{"compound": "BaBeSi(10-10) slab", "space_group": "P6_3/mmc", "method": "r²SCAN", "E_vac − EF [eV]": 3.22}
{"compound": "Sc5Sn3O", "space_group": "P6_3/mcm", "system": "spin-orbit: if heavy", "method": "Ziman's formula (on r2SCAN's electron-phonon coupling, with PBEsol's spin-orbit correction)", "temperature coefficient of the phonon-limited resistivity at 300 K (r2SCAN, with any spin-orbit correction) [% per K]": 0.371}
{"compound": "InSn3", "space_group": "Pm-3m", "method": "r2SCAN+rVV10", "volumetric mass density [g/cm³]": 7.35, "E_hull (compound itself excluded from the hull) [meV per atom]": 139, "cohesive energy Ec [eV atom⁻¹]": 3.12, "electronic DOS g(EF) [per eV per atom]": 0.65}
{"compound": "Al3CrO6", "space_group": "R3", "system": "temperature: 300, grain: 20", "method": "r²SCAN", "remark": "without scattering by spins", "largest eigenvalue of κ_lat (r2SCAN, phonon BTE, T = 300 K) [W m⁻¹ K⁻¹]": 29.45, "isotropic average of the lattice thermal conductivity tensor at 300 K without isotopic disorder (phonon Boltzmann equation, r2SCAN meta-GGA) [W m⁻¹ K⁻¹]": 28.53, "lattice thermal conductivity along the a axis at 300 K from the Boltzmann transport equation with r2SCAN [W m⁻¹ K⁻¹]": 27.92, "lattice thermal cond. κ_latt ∥ b (T = 300 K, r2SCAN, Boltzmann eq.) [W m⁻¹ K⁻¹]": 27.92, "κL along c at 300 K (r2SCAN-BTE) [W m⁻¹ K⁻¹]": 29.45}
{"compound": "AgCuHgSiTe4", "space_group": "I-4", "method": "r²SCAN", "volume per atom [Å³ per atom]": 29.7}
{"compound": "KZnCrO4F", "space_group": "P-1", "method": "r²SCAN", "bulk elastic modulus [GPa]": 38}
{"compound": "PmPt2B2C", "space_group": "I4/mmm", "method": "r²SCAN", "volumetric mass density [g/cm³]": 11.96, "E_hull (compound itself excluded from the hull) [meV per atom]": 33, "electronic DOS g(EF) [per eV per atom]": 0.20}
{"compound": "Co3Sn2Ge", "space_group": "P6/mmm", "method": "r²SCAN", "theoretical band gap Eg [eV]": 0.00}
{"compound": "Ba3VO5", "space_group": "I4/mcm", "method": "r2SCAN+U", "volume per atom [Å³ per atom]": 17.4}
{"compound": "high-pressure cubic PdF2", "method": "r²SCAN", "net magnetic moment μ [μ_B/atom]": 0.00}
{"compound": "LiGaAs4", "space_group": "P2_1/c", "method": "r2SCAN+rVV10", "E_f [eV atom⁻¹]": -0.27}
{"compound": "PbSb3OSe2S2F", "space_group": "C2/m", "method": "r2SCAN+rVV10", "theoretical band gap Eg [eV]": 1.20}
{"compound": "Pd2B", "space_group": "Pbcn", "method": "r²SCAN", "E_f [eV atom⁻¹]": -0.27}
{"compound": "Sc2Zr", "space_group": "Cmcm", "method": "r²SCAN", "rms electron velocity at the Fermi level [10⁵ m/s]": 2.46, "ħω_p,a [eV]": 2.08, "plasma frequency ωp along b [eV]": 2.62, "ħω_p,c [eV]": 3.53}
{"compound": "LaAgTi2O6", "space_group": "Cmmm", "method": "r2SCANh", "volume per atom [Å³ per atom]": 11.6}
{"compound": "LiNbO2F2(100) slab", "space_group": "P2_1", "method": "r²SCAN", "IP [eV]": 6.02}